{"compound": "Cs2KNaS2", "space_group": "Ibam, no. 72", "method": "r²SCAN+rVV10", "energy above the ground-state hull [meV atom⁻¹]": 21, "atomization energy per atom [eV per atom]": 2.92, "density [g/cc]": 3.36}
{"compound": "Na2LaBiTe4", "space_group": "P2/m", "method": "r²SCAN+rVV10", "energy above the ground-state hull [meV atom⁻¹]": 11, "atomization energy per atom [eV per atom]": 3.52, "density [g/cc]": 5.65, "energy of formation including the spin-orbit interaction [eV per atom]": -1.097}